amorphous In-Ga-Zn-O (In:Ga:Zn = 4:1:1), O atom (bonded to 2 In, 1 Ga and 1 Zn; 3.57 Å from the defect) at an O vacancy (charge +2; the missing O was bonded to 2 In, 1 Ga and 1 Zn; nearest metals Zn at 2.2 Å, Ga at 2.3 Å, In at 2.5 Å, In at 2.5 Å and Ga at 3.2 Å) by DFT (r2SCAN) (remark: such values missed their lab check; a learned potential made the glass; includes a lasting rearrangement of the glass) -> ¹⁷O NMR quadrupolar coupling parameter C_Q 2.91 MHz, quadrupolar asymmetry parameter ηQ 0.10
amorphous gallium-zinc oxide (1:5 Ga:Zn), O atom (bonded to 4 Zn at 1.96 to 2.01 Å), defect-free, quenched sample 5 by r²SCAN with semicore states (remark: such values missed their lab check; a learned potential made the glass) -> ¹⁷O NMR quadrupolar coupling parameter C_Q 1.01 MHz